First-principles data

Ge on the Ga site (site 2 of 2) in Al3Ga2BN6 in R3, no. 146 (1 out of 8) was studied in DFT-HSE06, where its calculated width of the largest electronic gap close to E_F equals 3.870 eV and its calculated energy gap between occupied and unoccupied states equals 0.000 eV.
Within DFT-PBEsol, Co2AuCuSn4 in P-3m1 is found to have a cell volume per atom of 18.1 Å³ per atom.
the (001) PtCo2 surface in I41/amd, no. 141 (5.5 Å thick layer) was studied in DFT-PBEsol, where its mean nearest-neighbour (NN) spacing equals 2.484 Å, its separation of the film's two opposite outermost atomic planes equals 3.554 Å and its shortest nearest-neighbor distance equals 2.454 Å.
A neutral missing As atom in Al2SrAs2 in P63/mmc, no. 194 (40-atom simulation cell, with respect to the elemental phases) was studied in DFT-HSE06 (remark: doubtful: it includes the strain energy of another functional's geometry), where its defect formation enthalpy ΔH_f equals 3.81 eV.